Simulation summary

## Zr- and O-deficient SrZrO3 perovskite (1 V_Zr and 2 V_O in 8 formula units), lowest in energy of the arrangements tried, cell shape and volume relaxed, space group P1
DFT-LDA results
remark: not checked against measurements; the perovskite cell is partly reconstructed
calculated band gap: 3.11 eV

## La,Cl-codoped polar orthorhombic ZrO2 (Pca2₁) with La on 3.12% of cation sites and Cl on 1.56% of anion sites, at zero stress, one Zr31LaO63Cl SQS realization, spatially uniform switching, roles of polar and spacer layers exchanged
HSE06 on r2SCAN+rVV10 geometries results
remark: the band's highest image may be no saddle; another path to the same state is lower
calculated band gap (at the transition state): 5.70 eV

## tetragonal (P42/nmc) ZrO2 with Mg on 3.12% of the cation sites and W on 3.12% of the cation sites, stress-free, one quasi-random Zr30MgWO64 cell
HSE06 on r2SCAN+rVV10 geometries results
remark: not checked against measurements
calculated band gap (counting any defect levels): 4.48 eV

## polar orthorhombic (Pca21) Hf0.5Zr0.5O2 with Ba on 3.12% of the cation sites and compensating vacancies on 1.56% of the O sites, -3% biaxially strained (001) film, disorder represented by a single Zr16Hf15BaO63 SQS, concerted polarization flip, polar and spacer layers exchanging roles
HSE06 on r2SCAN+rVV10 geometries results
calculated band gap (at the transition state): 5.35 eV

## perovskite SrTiO3/SrSnO3 (110) superlattice, 1/1 cation-layer sequence, zero stress, sp. gr. P21
DD-PBE0 on r2SCAN+rVV10 geometries results
remark: not checked against measurements
calculated band gap: 5.09 eV

## vanadium- and nitrogen-doped TiO2 of the α-PbO2 type (1 V in place of titanium and 1 N in place of oxygen in 16 formula units), lowest in energy of the arrangements tried, cell shape and volume relaxed, space group P1
HSE06 on r2SCAN+rVV10 geometries results
remark: not checked against measurements; the α-PbO2-type cell's phonons weren't tested
calculated band gap: 3.63 eV

## polar orthorhombic (Pca21) Hf0.5Zr0.5O2 with Ce on 12.5% of the cation sites, Hf14Zr14Ce4O64 SQS supercell, one configuration, matched to the polar phase's (001) plane at 0% biaxial strain, own lowest-energy orientation
r2SCAN+rVV10 results
remark: not checked against measurements
calculated band gap (counting any defect levels): 2.30 eV

## O-deficient, La-doped monoclinic Hf0.25Zr0.75O2 (P21/c), 12.5% of cation sites holding La and 3.12% of O sites empty for charge neutrality, fully relaxed, single Zr21Hf7La4O62 SQS
HSE06 on r2SCAN+rVV10 geometries results
remark: not checked against measurements
calculated band gap (counting any defect levels): 5.12 eV

## bilayer of GaSe-type Ga2SSe (Se-Ga-Ga-S from the bottom) on GaS in AbbA BccB stacking, stacking sequence read from the bottom up, capital letters denote anions, lattice-matched by strain
HSE06 on r2SCAN+rVV10 geometries results
remark: not checked against measurements
calculated band gap: 2.68 eV

## t-Hf0.5Zr0.5O2 (space group P42/nmc) co-doped with 6.25% La and 3.12% Ce on cation sites plus 1.56% compensating V_O per O site, fully relaxed, single Zr15Hf14La2CeO63 SQS
HSE06 on r2SCAN+rVV10 geometries results
remark: not checked against measurements
calculated band gap (counting any defect levels): 3.80 eV

## antipolar orthorhombic (Pbca) Hf0.5Zr0.5O2 with Sc on 12.5% of the cation sites and W on 6.25% of the cation sites, stress-free, one quasi-random Hf13Zr13Sc4W2O64 cell
r2SCAN meta-GGA results
remark: not checked against measurements
calculated band gap (counting any defect levels): 2.72 eV

## wurtzite AlN with 16.7% Mg and 16.7% Si on the cation sublattice, (0001) film, εxx = εyy = +3%, single SQS cell (Al32Mg8Si8N48), lowest unconstrained switching pathway found, 48 f.u. switched
HSE06 on r2SCAN+rVV10 geometries results
calculated band gap (at the transition state): 3.94 eV